Calculated properties

## tetragonal lutetium niobate (I4₁/amd)
DFT-PBEsol results
calculated smallest direct gap: 3.978 eV

## trigonal HfSiC₂ (P3m1)
HSE06@PBE results
calculated smallest direct gap: 2.002 eV

## BaSrHf2O6 (Fm-3m)
DFT-PBEsol results
volume: 14.2 Å³ per atom

## WMoS2Se2 (P-6m2), neutral S-on-Mo antisite, 24-atom cell
PBE0 results
remark: doubtful: the step to a band edge, which was taken from another method's bands, may not hold here
calculated gap between filled and empty levels: 0.000 eV

## orthorhombic PdNiSi₂ (Pmn2₁)
SevenNet-0 (machine-learned potential) results
remark: doubtful: it relaxed to a cell whose proportions differ from the given one's by over 8%
lowest optical phonon at the zone centre (negative if imaginary): 82.95 cm⁻¹

## cubic mercury telluride(110) (F-43m), 6.9 Å thin film
DFT-PBEsol results
surface energy: 0.20 J/m²

## PtNiSi₂, film with its surfaces parallel to the (010) planes, roughly 12 angstroms thick, using the ordered phase's crystallographic axes
DFT (r2SCAN) results
work function: 4.71 eV

## γ-Nb₄N₃ (I4/mmm)
DFT-PBEsol results
density of states within about 0.2 eV of the Fermi level: 0.403 states/eV per atom